Ga2SnTe4 [Cccm, No. 66] was studied in r²SCAN+rVV10, where its average Bader volume per Ga atom equals 16.5 Å³, its average Bader volume per Sn atom equals 26.8 Å³ and its average Bader volume per Te atom equals 38.6 Å³. Fe2CoZnN [P4/mmm, No. 123] was studied in r2SCAN, where its average Bader volume per Fe atom equals 10.7 Å³, its average Bader volume per Co atom equals 11.0 Å³, its average Bader volume per Zn atom equals 13.1 Å³ and its average Bader volume per N atom equals 8.1 Å³. Within r2SCAN, Sr3In2 [C2/c, No. 15] is found to have an average Bader volume per Sr atom of 24.8 Å³ and an average Bader volume per In atom of 55.3 Å³. Within r²SCAN+U+rVV10, LiFe3Cl8 [C2/m, No. 12] is found to have an average Bader volume per Li atom of 3.5 Å³, an average Bader volume per Fe atom of 10.2 Å³ and an average Bader volume per Cl atom of 27.6 Å³. Within r2SCAN, Sr4GaNbO8 [P2_1/c, No. 14] is found to have an average Bader volume per Sr atom of 16.9 Å³, an average Bader volume per Ga atom of 9.2 Å³, an average Bader volume per Nb atom of 8.8 Å³ and an average Bader volume per O atom of 15.2 Å³. Within r2SCAN, half-Heusler MnNiSb is found to have an average Bader volume per Mn atom of 12.8 Å³, an average Bader volume per Ni atom of 14.4 Å³ and an average Bader volume per Sb atom of 23.9 Å³. Within r²SCAN+rVV10, CoTeSe2 [P2_1/m, No. 11] is found to have an average Bader volume per Co atom of 10.2 Å³, an average Bader volume per Te atom of 33.8 Å³ and an average Bader volume per Se atom of 23.4 Å³. NiGe2P3 [Imm2, No. 44] was studied in r2SCAN, where its average Bader volume per Ni atom equals 13.8 Å³, its average Bader volume per Ge atom equals 16.6 Å³ and its average Bader volume per P atom equals 21.1 Å³. Within r²SCAN+rVV10, C24H12Br2F8N6O2 [P-1] is found to have an average Bader volume per C atom of 9.0 Å³, an average Bader volume per H atom of 5.8 Å³, an average Bader volume per O atom of 15.6 Å³, an average Bader volume per N atom of 14.3 Å³, an average Bader volume per Br atom of 33.8 Å³ and an average Bader volume per F atom of 15.3 Å³. Within r²SCAN+U, PbNiUO6 [P312, No. 149] is found to have an average Bader volume per Pb atom of 14.1 Å³, an average Bader volume per Ni atom of 8.8 Å³, an average Bader volume per U atom of 13.9 Å³ and an average Bader volume per O atom of 13.1 Å³. Ce3AlS6 [Cmc2_1, No. 36] was studied in r2SCAN, where its average Bader volume per Ce atom equals 20.6 Å³, its average Bader volume per Al atom equals 5.4 Å³ and its average Bader volume per S atom equals 31.2 Å³. Within r2SCAN, Pa2TeO8 [C2/m, No. 12] is found to have an average Bader volume per Pa atom of 15.0 Å³, an average Bader volume per Te atom of 8.3 Å³ and an average Bader volume per O atom of 13.0 Å³. Rb2Mg3SnAs4 [Cm, No. 8] was studied in r²SCAN+rVV10, where its average Bader volume per Rb atom equals 29.2 Å³, its average Bader volume per Mg atom equals 7.2 Å³, its average Bader volume per Sn atom equals 25.7 Å³ and its average Bader volume per As atom equals 44.1 Å³. Within r2SCAN, LiTa6O15 [Pmc21] is found to have an average Bader volume per Li atom of 3.5 Å³, an average Bader volume per Ta atom of 10.7 Å³ and an average Bader volume per O atom of 14.8 Å³. Within r2SCAN, Zr3SnO4F6 [Fm-3m, No. 225] is found to have an average Bader volume per Zr atom of 9.4 Å³, an average Bader volume per Sn atom of 18.5 Å³, an average Bader volume per O atom of 11.5 Å³ and an average Bader volume per F atom of 11.6 Å³. TlYP2S6 [P2_1, No. 4] was studied in r2SCAN, where its average Bader volume per Tl atom equals 30.8 Å³, its average Bader volume per Y atom equals 14.8 Å³, its average Bader volume per P atom equals 10.7 Å³ and its average Bader volume per S atom equals 28.8 Å³. ZrTi2Pd9 [P4/mmm] was studied in r2SCAN, where its average Bader volume per Zr atom equals 12.3 Å³, its average Bader volume per Ti atom equals 9.7 Å³ and its average Bader volume per Pd atom equals 16.7 Å³. CoO2 [Pbcn, No. 60] was studied in r²SCAN+U, where its average Bader volume per Co atom equals 6.7 Å³ and its average Bader volume per O atom equals 9.3 Å³. C8H2O3Cl2 [C2/c, No. 15] was studied in r²SCAN+rVV10, where its average Bader volume per C atom equals 8.6 Å³, its average Bader volume per H atom equals 5.6 Å³, its average Bader volume per O atom equals 16.7 Å³ and its average Bader volume per Cl atom equals 27.4 Å³. Within r2SCAN, Mg5Au [Cmmm] is found to have an average Bader volume per Mg atom of 11.8 Å³ and an average Bader volume per Au atom of 58.4 Å³. Rb3Ac(AsO4)2 [P-3m1, No. 164] was studied in r2SCAN, where its average Bader volume per Rb atom equals 26.7 Å³, its average Bader volume per Ac atom equals 21.8 Å³, its average Bader volume per As atom equals 8.0 Å³ and its average Bader volume per O atom equals 18.5 Å³. Within r²SCAN+rVV10, KPbLaCl6 [P4_2nm, No. 102] is found to have an average Bader volume per K atom of 20.9 Å³, an average Bader volume per Pb atom of 24.6 Å³, an average Bader volume per La atom of 21.1 Å³ and an average Bader volume per Cl atom of 37.2 Å³. Within r2SCAN, MgPt4Ge2 [P4_2/mnm, No. 136] is found to have an average Bader volume per Mg atom of 6.6 Å³, an average Bader volume per Pt atom of 21.1 Å³ and an average Bader volume per Ge atom of 13.5 Å³. Within r2SCAN, Sr2RuIrIn4 [Amm2, No. 38] is found to have an average Bader volume per Sr atom of 19.6 Å³, an average Bader volume per Ru atom of 25.0 Å³, an average Bader volume per Ir atom of 27.9 Å³ and an average Bader volume per In atom of 25.6 Å³. NiAu2Sn4 [R-3m, No. 166] was studied in r2SCAN, where its average Bader volume per Ni atom equals 14.1 Å³, its average Bader volume per Au atom equals 24.4 Å³ and its average Bader volume per Sn atom equals 22.7 Å³. Within r²SCAN+rVV10, Cs3Ru2As3 [P2_1/m, No. 11] is found to have an average Bader volume per Cs atom of 35.0 Å³, an average Bader volume per Ru atom of 19.6 Å³ and an average Bader volume per As atom of 29.3 Å³. Within r2SCAN, Pd3In2Se2 [R-3m, No. 166] is found to have an average Bader volume per Pd atom of 17.9 Å³, an average Bader volume per In atom of 19.6 Å³ and an average Bader volume per Se atom of 23.0 Å³. Ag3At2Cl [Imm2, No. 44] was studied in r²SCAN+rVV10, where its average Bader volume per Ag atom equals 22.4 Å³, its average Bader volume per At atom equals 39.7 Å³ and its average Bader volume per Cl atom equals 25.6 Å³. Pd2PtCu4 [Immm, No. 71] was studied in r2SCAN, where its average Bader volume per Pd atom equals 15.2 Å³, its average Bader volume per Pt atom equals 18.1 Å³ and its average Bader volume per Cu atom equals 11.5 Å³. CeNb6Cl18 [R-3, No. 148] was studied in r²SCAN+U, where its average Bader volume per Ce atom equals 20.3 Å³, its average Bader volume per Nb atom equals 13.7 Å³ and its average Bader volume per Cl atom equals 28.9 Å³. Na3IrCl7 [Cm] was studied in r²SCAN+rVV10, where its average Bader volume per Na atom equals 9.7 Å³, its average Bader volume per Ir atom equals 14.1 Å³ and its average Bader volume per Cl atom equals 32.1 Å³. Within r2SCAN, CaAg2Ge2 [I4/mmm, No. 139] is found to have an average Bader volume per Ca atom of 14.7 Å³, an average Bader volume per Ag atom of 20.9 Å³ and an average Bader volume per Ge atom of 22.7 Å³.